First-principles data

At the PBEsol on HSE06 geometries level, Al on In's site next to Mo on In's site in bixbyite In2O3 (space group Ia-3) (charge +1, spin 1, on the In site with 6 O at a mean 2.18 Å and the In site with 6 O at a mean 2.19 Å, about C1 symmetry, nucleus: In with 6 O at 2.13 to 2.26 Å, 3.39 Å from the atom with the most spin) (remark: not a gapped ground state in this method; rough, as it's sensitive to the k-mesh; the isotropic part lacks core polarization) shows an indium-115 isotropic HFC constant of 111 MHz and an anisotropic ¹¹⁵In hyperfine interaction constant b (A∥ = a + 2b) of 2.32 MHz.